Calculated properties

We ran PBEsol on rescaled r2SCAN geometries on interstitial He in Ir (iridium) [No. 225] (energetically most favorable site, chemical potential taken from gaseous He) (remark: not checked against measurements) and found that its heat of solution without zero-point correction is 6.53 eV and its solution energy E_sol with r²SCAN ZPE is 6.64 eV.